{"formula": "Si", "case": "S–S complex (S_{Si}–S_{Si}), M_tot = 0 μ_B at q = +2, M_tot = 1 μ_B at q = +1", "xc": "DD-r2SCAN", "remark": "such values missed their lab check", "relaxation energy (charge +2, from the geometry of charge +1) [eV]": 0.02, "Huang Rhys factor (charge +2, from the geometry of charge +1)": 0.96, "effective phonon energy (charge +2, along the +2/+1 configuration coordinate) [meV]": 25, "relaxation energy (charge +1, from the geometry of charge +2) [eV]": 0.02, "Huang Rhys factor (charge +1, from the geometry of charge +2)": 0.94, "effective phonon energy (charge +1, along the +2/+1 configuration coordinate) [meV]": 24}
{"formula": "corundum (Al₂O₃)", "case": "C at the O position (C_{O}), M_tot = 0 μ_B at q = +2, M_tot = 1 μ_B at q = +1", "xc": "HISS", "remark": "it has rearranged away from the named sites; a lower electronic state was found; one charge is never the lowest (negative U); such values missed their lab check", "relaxation energy (charge +2, from the geometry of charge +1) [eV]": 2.43, "Huang Rhys factor (charge +2, from the geometry of charge +1)": 32, "effective phonon energy (charge +2, along the +2/+1 configuration coordinate) [meV]": 73, "relaxation energy (charge +1, from the geometry of charge +2) [eV]": 4.86, "Huang Rhys factor (charge +1, from the geometry of charge +2)": 84, "effective phonon energy (charge +1, along the +2/+1 configuration coordinate) [meV]": 55}
{"formula": "zinc-blende GaAs", "sg": "F-43m", "case": "Cu on Ga's site, net spin 2 μB at charge 0 and 1 μB at charge -1", "xc": "HSE06", "remark": "such values missed their lab check", "relaxation energy (charge 0, from the geometry of charge -1) [eV]": 0.07, "Huang Rhys factor (charge 0, from the geometry of charge -1)": 4.7, "effective phonon energy (charge 0, along the 0/-1 configuration coordinate) [meV]": 12, "relaxation energy (charge -1, from the geometry of charge 0) [eV]": 0.08, "Huang Rhys factor (charge -1, from the geometry of charge 0)": 5.4, "effective phonon energy (charge -1, along the 0/-1 configuration coordinate) [meV]": 13}
{"formula": "GaN", "case": "Fe interstitial (Feᵢ), M_tot = 5 μ_B at q = +3, M_tot = 4 μ_B at q = +2", "xc": "HSE06", "remark": "such values missed their lab check", "relaxation energy (charge +3, from the geometry of charge +2) [eV]": 0.53, "Huang Rhys factor (charge +3, from the geometry of charge +2)": 13, "effective phonon energy (charge +3, along the +3/+2 configuration coordinate) [meV]": 35, "relaxation energy (charge +2, from the geometry of charge +3) [eV]": 0.51, "Huang Rhys factor (charge +2, from the geometry of charge +3)": 12, "effective phonon energy (charge +2, along the +3/+2 configuration coordinate) [meV]": 36}
{"formula": "bixbyite In2O3", "sg": "Ia-3", "case": "Te on O's site, net spin 0 μB at charge +2 and 1 μB at charge +1", "xc": "r2SCAN", "remark": "one charge is never the lowest (negative U); such values missed their lab check", "relaxation energy (charge +2, from the geometry of charge +1) [eV]": 1.07, "Huang Rhys factor (charge +2, from the geometry of charge +1)": 38, "effective phonon energy (charge +2, along the +2/+1 configuration coordinate) [meV]": 25, "effective phonon energy (charge +1, along the +2/+1 configuration coordinate) [meV]": 19}
{"formula": "monoclinic HfO₂", "sg": "P2₁/c, no. 14", "case": "Cu–Sc complex (Cuᵢ–Sc_{Hf}), N↑ − N↓ equivalent to 0 μB at q = 0 and 1 μB at q = -1, higher-lying local minimum at q = 0", "xc": "HISS", "remark": "one charge is never the lowest (negative U); from an extrapolated curve; such values missed their lab check", "relaxation energy (charge -1, from the geometry of charge 0) [eV]": 1.14, "Huang Rhys factor (charge -1, from the geometry of charge 0)": 33}
{"formula": "monoclinic Ga₂O₃", "case": "vacancy–Zr complex (V_{Ga}–Zr_{Ga}), on a 4-coordinated Ga (⟨Ga–O⟩ = 1.84 Å) and a 6-coordinated Ga (⟨Ga–O⟩ = 2.00 Å), M = 1 μB (q = -1) and 0 μB (q = -2), metastable structure at q = -1, -2", "xc": "r2SCAN", "remark": "one charge is never the lowest (negative U); such values missed their lab check", "relaxation energy (charge -1, from the geometry of charge -2) [eV]": 0.81, "Huang Rhys factor (charge -1, from the geometry of charge -2)": 19, "effective phonon energy (charge -1, along the -1/-2 configuration coordinate) [meV]": 34, "relaxation energy (charge -2, from the geometry of charge -1) [eV]": 1.16, "Huang Rhys factor (charge -2, from the geometry of charge -1)": 26, "effective phonon energy (charge -2, along the -1/-2 configuration coordinate) [meV]": 39}
{"formula": "Si₂N₂O", "sg": "Cmc2₁, no. 36", "case": "F at the O position (F_{O}), M_tot = 0 μ_B at q = +1, M_tot = 1 μ_B at q = 0", "xc": "HSE06", "remark": "one charge is never the lowest (negative U); from an extrapolated curve; such values missed their lab check", "relaxation energy (charge 0, from the geometry of charge +1) [eV]": 3.19}
{"formula": "monoclinic ZrO2", "sg": "P21/c", "case": "Cl on O's site, on the O site with 3 Zr neighbours at a mean 2.09 Å, net spin 1 μB at charge 0 and 0 μB at charge -1", "xc": "HSE06", "remark": "such values missed their lab check", "relaxation energy (charge 0, from the geometry of charge -1) [eV]": 0.62, "Huang Rhys factor (charge 0, from the geometry of charge -1)": 12, "effective phonon energy (charge 0, along the 0/-1 configuration coordinate) [meV]": 39, "relaxation energy (charge -1, from the geometry of charge 0) [eV]": 0.47, "Huang Rhys factor (charge -1, from the geometry of charge 0)": 8.8, "effective phonon energy (charge -1, along the 0/-1 configuration coordinate) [meV]": 35}
{"formula": "GaP", "case": "Cu at the Ga position (Cu_{Ga}), M_tot = 1 μ_B at q = -1, M_tot = 0 μ_B at q = -2", "xc": "DD-r2SCAN", "remark": "such values missed their lab check", "relaxation energy (charge -1, from the geometry of charge -2) [eV]": 0.12, "Huang Rhys factor (charge -1, from the geometry of charge -2)": 6.1, "effective phonon energy (charge -1, along the -1/-2 configuration coordinate) [meV]": 18, "relaxation energy (charge -2, from the geometry of charge -1) [eV]": 0.13, "Huang Rhys factor (charge -2, from the geometry of charge -1)": 6.2, "effective phonon energy (charge -2, along the -1/-2 configuration coordinate) [meV]": 19}
{"formula": "Ge", "case": "In–Ga complex (In_{Ge}–Ga_{Ge}), M_tot = 1 μ_B at q = -1, M_tot = 0 μ_B at q = -2", "xc": "HISS", "remark": "the pair isn't bound at some charges; such values missed their lab check", "relaxation energy (charge -1, from the geometry of charge -2) [eV]": 0.17, "Huang Rhys factor (charge -1, from the geometry of charge -2)": 10, "effective phonon energy (charge -1, along the -1/-2 configuration coordinate) [meV]": 17, "relaxation energy (charge -2, from the geometry of charge -1) [eV]": 0.20, "Huang Rhys factor (charge -2, from the geometry of charge -1)": 10, "effective phonon energy (charge -2, along the -1/-2 configuration coordinate) [meV]": 20}
{"formula": "cubic diamond (C)", "case": "substitutional In dopant (In_{C}), M_tot = 2 μ_B at q = +1, M_tot = 1 μ_B at q = 0", "xc": "r2SCAN", "remark": "such values missed their lab check", "relaxation energy (charge +1, from the geometry of charge 0) [eV]": 0.10, "Huang Rhys factor (charge +1, from the geometry of charge 0)": 1.3, "effective phonon energy (charge +1, along the +1/0 configuration coordinate) [meV]": 76, "relaxation energy (charge 0, from the geometry of charge +1) [eV]": 0.10, "Huang Rhys factor (charge 0, from the geometry of charge +1)": 1.3, "effective phonon energy (charge 0, along the +1/0 configuration coordinate) [meV]": 78}
{"formula": "β-Si₃N₄", "sg": "P6₃/m, no. 176", "case": "Hf–Ge complex (Hf_{Si}–Ge_{Si}), N↑ − N↓ equivalent to 1 μB at q = -1 and 0 μB at q = -2, higher-lying local minimum at q = -2", "xc": "DD-r2SCAN", "remark": "one charge is never the lowest (negative U); such values missed their lab check", "relaxation energy (charge -1, from the geometry of charge -2) [eV]": 1.65, "Huang Rhys factor (charge -1, from the geometry of charge -2)": 31, "effective phonon energy (charge -1, along the -1/-2 configuration coordinate) [meV]": 48, "relaxation energy (charge -2, from the geometry of charge -1) [eV]": 1.27, "Huang Rhys factor (charge -2, from the geometry of charge -1)": 22, "effective phonon energy (charge -2, along the -1/-2 configuration coordinate) [meV]": 52}